First-principles data

r²SCAN+rVV10 gives RuCp2 adsorbed on bare TiN(111), ending in Ti (intact molecule, surface coverage 1.08 nm^-2) (remark: partly dissociated, with a bond stretched by over 18%; may include a change of the slab's magnetic state; the slab's magnetism is unchecked; the slab's magnetism is probably much exaggerated; at best metastable, as a reacted form is lower in r2SCAN+rVV10) a shortest bond length between an Ru atom of the adsorbate and an Ti atom of the surface of 2.57 Å, a shortest bond length between an C atom of the adsorbate and an Ti atom of the surface of 2.04 Å, a shortest bond length between an H atom of the adsorbate and an Ti atom of the surface of 1.92 Å, a largest change in Ru-C bond length on adsorption of 0.933 Å, a largest-magnitude change in C-C bond length on adsorption (signed) of 0.165 Å and a largest change in C-H bond length on adsorption of 0.106 Å.